When tetragonal Be1 S2 Zn1 [P-4m2] is calculated with PBEsol, the elastic modulus C<sub>13</sub> is 67.85 GPa, the elastic modulus C<sub>33</sub> is 133.7 GPa, the elastic modulus C<sub>44</sub> is 61.06 GPa, the Voigt-Reuss-Hill Poisson ratio ν<sub>VRH</sub> is 0.275, the aggregate compressional wave velocity V<sub>P</sub> is 6.573 km/s and the v<sub>t</sub> (polycrystal) is 3.663 km/s. When tetragonal Cu1 Rh2 Zr1 [P4/mmm] is calculated with HSE06, the elastic modulus C<sub>13</sub> is 161.8 GPa, the elastic modulus C<sub>33</sub> is 292.9 GPa, the elastic modulus C<sub>44</sub> is 103.3 GPa, the Voigt-Reuss-Hill Poisson ratio ν<sub>VRH</sub> is 0.304, the aggregate compressional wave velocity V<sub>P</sub> is 5.565 km/s and the v<sub>t</sub> (polycrystal) is 2.952 km/s. When trigonal Ba1 O6 Ti1 W1 [P312] is calculated with PBEsol, the elastic modulus C<sub>13</sub> is 53.53 GPa, the elastic modulus C<sub>33</sub> is 100.7 GPa, the elastic modulus C<sub>44</sub> is 30.83 GPa, the Voigt-Reuss-Hill Poisson ratio ν<sub>VRH</sub> is 0.333, the aggregate compressional wave velocity V<sub>P</sub> is 4.966 km/s and the v<sub>t</sub> (polycrystal) is 2.485 km/s. When tetragonal Ga1 Tl2 Zr1 [I4/mmm] is calculated with PBEsol, the elastic modulus C<sub>13</sub> is 47.30 GPa, the elastic modulus C<sub>33</sub> is 137.4 GPa, the elastic modulus C<sub>44</sub> is 46.47 GPa, the Voigt-Reuss-Hill Poisson ratio ν<sub>VRH</sub> is 0.271, the aggregate compressional wave velocity V<sub>P</sub> is 3.617 km/s and the v<sub>t</sub> (polycrystal) is 2.027 km/s. We ran HSE06 on tetragonal Hf1 Sc1 Zr2 [P4/mmm] and found that its elastic modulus C<sub>13</sub> is 64.24 GPa, its elastic modulus C<sub>33</sub> is 118.8 GPa, its elastic modulus C<sub>44</sub> is 48.50 GPa, its Voigt-Reuss-Hill Poisson ratio ν<sub>VRH</sub> is 0.293, its aggregate compressional wave velocity V<sub>P</sub> is 4.354 km/s and its v<sub>t</sub> (polycrystal) is 2.357 km/s. We ran PBEsol on trigonal Lu1 Y1 Zr1 [P3m1] and found that its elastic modulus C<sub>13</sub> is 24.98 GPa, its elastic modulus C<sub>33</sub> is 113.0 GPa, its elastic modulus C<sub>44</sub> is 22.46 GPa, its intraband plasma frequency ω<sub>p</sub> (isotropic average) is 3.608 eV, its bare in-plane plasma frequency ω<sub>p</sub>,ab is 3.973 eV and its c-axis unscreened plasma energy is 2.735 eV. We ran HSE06 on tetragonal Ag1 Ba2 [I4/mmm] and found that its elastic modulus C<sub>13</sub> is 7.01 GPa, its elastic modulus C<sub>33</sub> is 27.03 GPa, its elastic modulus C<sub>44</sub> is 8.84 GPa, its Voigt-Reuss-Hill Poisson ratio ν<sub>VRH</sub> is 0.229, its aggregate compressional wave velocity V<sub>P</sub> is 2.414 km/s and its v<sub>t</sub> (polycrystal) is 1.432 km/s. We ran HSE06 on TiRu2Ni [P4/mmm] and found that its elastic modulus C<sub>13</sub> is 226.9 GPa, its elastic modulus C<sub>33</sub> is 315.0 GPa, its elastic modulus C<sub>44</sub> is 167.3 GPa, its Voigt-Reuss-Hill Poisson ratio ν<sub>VRH</sub> is 0.312, its aggregate compressional wave velocity V<sub>P</sub> is 6.425 km/s and its v<sub>t</sub> (polycrystal) is 3.359 km/s. When hexagonal Ni1 Ru1 V1 [P-6m2] is calculated with HSE06, the elastic modulus C<sub>13</sub> is 170.2 GPa, the elastic modulus C<sub>33</sub> is 513.7 GPa, the elastic modulus C<sub>44</sub> is 45.53 GPa, the Voigt-Reuss-Hill Poisson ratio ν<sub>VRH</sub> is 0.348, the aggregate compressional wave velocity V<sub>P</sub> is 6.371 km/s and the v<sub>t</sub> (polycrystal) is 3.075 km/s. We ran PBEsol on rhombohedral Al1 As2 In4 P3 [R3m] and found that its elastic modulus C<sub>13</sub> is 36.96 GPa, its elastic modulus C<sub>33</sub> is 123.5 GPa, its elastic modulus C<sub>44</sub> is 27.29 GPa, its Voigt-Reuss-Hill Poisson ratio ν<sub>VRH</sub> is 0.291, its empirically predicted hardness H<sub>V</sub> is 4.760 GPa and its aggregate compressional wave velocity V<sub>P</sub> is 4.739 km/s. We ran WC on BaAgN2 [P4/mmm] and found that its elastic modulus C<sub>13</sub> is 43.70 GPa, its elastic modulus C<sub>33</sub> is 89.05 GPa, its elastic modulus C<sub>44</sub> is 34.71 GPa, its Voigt-Reuss-Hill Poisson ratio ν<sub>VRH</sub> is 0.353, its aggregate compressional wave velocity V<sub>P</sub> is 4.242 km/s and its v<sub>t</sub> (polycrystal) is 2.023 km/s. We ran PBEsol on rhombohedral Cd1 In4 P4 S1 [R3m] and found that its elastic modulus C<sub>13</sub> is 38.81 GPa, its elastic modulus C<sub>33</sub> is 118.2 GPa, its elastic modulus C<sub>44</sub> is 24.87 GPa, its Voigt-Reuss-Hill Poisson ratio ν<sub>VRH</sub> is 0.306, its aggregate compressional wave velocity V<sub>P</sub> is 4.669 km/s and its v<sub>t</sub> (polycrystal) is 2.469 km/s. When rhombohedral Ac1 Br1 Mg1 Sn1 [R-3m] is calculated with rVV10, the elastic modulus C<sub>13</sub> is 29.40 GPa, the elastic modulus C<sub>33</sub> is 35.64 GPa, the elastic modulus C<sub>44</sub> is 24.22 GPa and the Voigt-Reuss-Hill Poisson ratio ν<sub>VRH</sub> is 0.283. We ran PBEsol on tetragonal K1 N2 Ta1 [I-42d] and found that its elastic modulus C<sub>13</sub> is 41.05 GPa, its elastic modulus C<sub>33</sub> is 78.12 GPa, its elastic modulus C<sub>44</sub> is 27.08 GPa, its Voigt-Reuss-Hill Poisson ratio ν<sub>VRH</sub> is 0.285, its aggregate compressional wave velocity V<sub>P</sub> is 4.103 km/s and its v<sub>t</sub> (polycrystal) is 2.250 km/s. When rhombohedral Al4 Cd1 P4 S1 [R3m] is calculated with PBEsol, the elastic modulus C<sub>13</sub> is 47.49 GPa, the elastic modulus C<sub>33</sub> is 156.6 GPa, the elastic modulus C<sub>44</sub> is 33.05 GPa, the Voigt-Reuss-Hill Poisson ratio ν<sub>VRH</sub> is 0.295, the aggregate compressional wave velocity V<sub>P</sub> is 6.713 km/s and the v<sub>t</sub> (polycrystal) is 3.619 km/s. When RbCu3TeSe [P3m1] is calculated with PBEsol, the elastic modulus C<sub>13</sub> is 13.53 GPa, the elastic modulus C<sub>33</sub> is 18.86 GPa, the elastic modulus C<sub>44</sub> is 16.53 GPa, the Voigt-Reuss-Hill Poisson ratio ν<sub>VRH</sub> is 0.271, the aggregate compressional wave velocity V<sub>P</sub> is 2.578 km/s and the v<sub>t</sub> (polycrystal) is 1.446 km/s. We ran PBEsol on tetragonal Cd2 Hg1 Mg1 Te4 [I-42m] and found that its elastic modulus C<sub>13</sub> is 34.65 GPa, its elastic modulus C<sub>33</sub> is 51.13 GPa, its elastic modulus C<sub>44</sub> is 18.85 GPa, its Voigt-Reuss-Hill Poisson ratio ν<sub>VRH</sub> is 0.350, its aggregate compressional wave velocity V<sub>P</sub> is 3.139 km/s and its v<sub>t</sub> (polycrystal) is 1.509 km/s. When rhombohedral Au1 Cs1 H2 [R-3m] is calculated with PBEsol (remark: doubtful: it relaxed to a cell whose proportions differ from the given one's by over 8%), the elastic modulus C<sub>13</sub> is 6.73 GPa, the elastic modulus C<sub>33</sub> is 7.08 GPa, the elastic modulus C<sub>44</sub> is 0.78 GPa, the Voigt-Reuss-Hill Poisson ratio ν<sub>VRH</sub> is 0.412, the aggregate compressional wave velocity V<sub>P</sub> is 1.420 km/s and the v<sub>t</sub> (polycrystal) is 0.549 km/s. We ran r2SCAN on tetragonal Al1 As4 B1 Ga2 [P-42m] and found that its elastic modulus C<sub>13</sub> is 57.01 GPa, its elastic modulus C<sub>33</sub> is 133.9 GPa, its elastic modulus C<sub>44</sub> is 69.42 GPa, its Voigt-Reuss-Hill Poisson ratio ν<sub>VRH</sub> is 0.227, its empirically predicted hardness H<sub>V</sub> is 8.570 GPa and its aggregate compressional wave velocity V<sub>P</sub> is 5.741 km/s. We ran PBEsol on YAgS2 [P3m1] and found that its elastic modulus C<sub>13</sub> is 52.30 GPa, its elastic modulus C<sub>33</sub> is 106.9 GPa, its elastic modulus C<sub>44</sub> is 9.39 GPa, its Voigt-Reuss-Hill Poisson ratio ν<sub>VRH</sub> is 0.379, its aggregate compressional wave velocity V<sub>P</sub> is 4.500 km/s and its v<sub>t</sub> (polycrystal) is 1.986 km/s. When rhombohedral As1 Li2 Nb1 O6 [R-3] is calculated with PBEsol, the elastic modulus C<sub>13</sub> is 101.8 GPa, the elastic modulus C<sub>33</sub> is 317.8 GPa, the elastic modulus C<sub>44</sub> is 135.8 GPa, the Voigt-Reuss-Hill Poisson ratio ν<sub>VRH</sub> is 0.202, the aggregate compressional wave velocity V<sub>P</sub> is 8.217 km/s and the v<sub>t</sub> (polycrystal) is 5.024 km/s. We ran PBEsol on trigonal Cd3 Mg3 S4 Te2 [P3m1] and found that its elastic modulus C<sub>13</sub> is 34.63 GPa, its elastic modulus C<sub>33</sub> is 82.83 GPa, its elastic modulus C<sub>44</sub> is 11.88 GPa, its Voigt-Reuss-Hill Poisson ratio ν<sub>VRH</sub> is 0.362, its aggregate compressional wave velocity V<sub>P</sub> is 4.138 km/s and its v<sub>t</sub> (polycrystal) is 1.925 km/s. When tetragonal K1 Rb3 S2 [P-4m2] is calculated with PBEsol, the elastic modulus C<sub>13</sub> is 11.04 GPa, the elastic modulus C<sub>33</sub> is 32.28 GPa, the elastic modulus C<sub>44</sub> is 6.87 GPa, the Voigt-Reuss-Hill Poisson ratio ν<sub>VRH</sub> is 0.303, the aggregate compressional wave velocity V<sub>P</sub> is 3.268 km/s and the v<sub>t</sub> (polycrystal) is 1.737 km/s. When rhombohedral Au1 C1 Ti2 [R-3m] is calculated with PBEsol, the elastic modulus C<sub>13</sub> is 117.6 GPa, the elastic modulus C<sub>33</sub> is 316.9 GPa, the elastic modulus C<sub>44</sub> is 69.00 GPa, the intraband plasma frequency ω<sub>p</sub> (isotropic average) is 3.997 eV, the bare in-plane plasma frequency ω<sub>p</sub>,ab is 4.484 eV and the c-axis unscreened plasma energy is 2.777 eV. We ran PBEsol on trigonal Mg1 Te6 Zn5 [P3m1] and found that its elastic modulus C<sub>13</sub> is 26.87 GPa, its elastic modulus C<sub>33</sub> is 93.20 GPa, its elastic modulus C<sub>44</sub> is 15.75 GPa, its Voigt-Reuss-Hill Poisson ratio ν<sub>VRH</sub> is 0.311, its aggregate compressional wave velocity V<sub>P</sub> is 3.713 km/s and its v<sub>t</sub> (polycrystal) is 1.943 km/s. When trigonal Hf1 S5 Se1 Zr2 [P3m1] is calculated with rVV10, the elastic modulus C<sub>13</sub> is 11.20 GPa, the elastic modulus C<sub>33</sub> is 42.72 GPa, the elastic modulus C<sub>44</sub> is 9.94 GPa and the Voigt-Reuss-Hill Poisson ratio ν<sub>VRH</sub> is 0.240. When Rh2NiGe [P4/mmm] is calculated with PBEsol, the elastic modulus C<sub>13</sub> is 220.5 GPa, the elastic modulus C<sub>33</sub> is 272.7 GPa, the elastic modulus C<sub>44</sub> is 123.0 GPa, the Voigt-Reuss-Hill Poisson ratio ν<sub>VRH</sub> is 0.344, the aggregate compressional wave velocity V<sub>P</sub> is 5.670 km/s and the v<sub>t</sub> (polycrystal) is 2.766 km/s. We ran BEEF-vdW on rhombohedral Al1 As1 Se1 Zn1 [R3m] and found that its elastic modulus C<sub>13</sub> is 30.48 GPa, its elastic modulus C<sub>33</sub> is 120.1 GPa, its elastic modulus C<sub>44</sub> is 29.01 GPa, its Voigt-Reuss-Hill Poisson ratio ν<sub>VRH</sub> is 0.265, its aggregate compressional wave velocity V<sub>P</sub> is 4.919 km/s and its v<sub>t</sub> (polycrystal) is 2.782 km/s. We ran r2SCAN on tetragonal Co1 Ni1 Pt4 [P4/mmm] and found that its elastic modulus C<sub>13</sub> is 185.4 GPa, its elastic modulus C<sub>33</sub> is 318.9 GPa, its elastic modulus C<sub>44</sub> is 111.2 GPa, its maximum local spin moment is 2.232 Bohr magnetons, its Voigt-Reuss-Hill Poisson ratio ν<sub>VRH</sub> is 0.319 and its aggregate compressional wave velocity V<sub>P</sub> is 4.607 km/s. We ran PBEsol on tetragonal As4 Be1 Cd1 Ge2 [I-4] and found that its elastic modulus C<sub>13</sub> is 49.43 GPa, its elastic modulus C<sub>33</sub> is 103.6 GPa, its elastic modulus C<sub>44</sub> is 49.44 GPa, its Voigt-Reuss-Hill Poisson ratio ν<sub>VRH</sub> is 0.260, its aggregate compressional wave velocity V<sub>P</sub> is 4.724 km/s and its v<sub>t</sub> (polycrystal) is 2.691 km/s. When hexagonal Ge2 Mn6 Si1 [P-62m] is calculated with PBEsol, the elastic modulus C<sub>13</sub> is 105.1 GPa, the elastic modulus C<sub>33</sub> is 98.70 GPa, the elastic modulus C<sub>44</sub> is 97.05 GPa, the maximum local spin moment is 2.933 Bohr magnetons, the Voigt-Reuss-Hill Poisson ratio ν<sub>VRH</sub> is 0.291 and the aggregate compressional wave velocity V<sub>P</sub> is 5.127 km/s. When PbNbNO2 [I4cm] is calculated with PBEsol, the elastic modulus C<sub>13</sub> is 91.59 GPa, the elastic modulus C<sub>33</sub> is 116.7 GPa, the elastic modulus C<sub>44</sub> is 64.19 GPa, the Voigt-Reuss-Hill Poisson ratio ν<sub>VRH</sub> is 0.272, the aggregate compressional wave velocity V<sub>P</sub> is 4.954 km/s and the v<sub>t</sub> (polycrystal) is 2.774 km/s.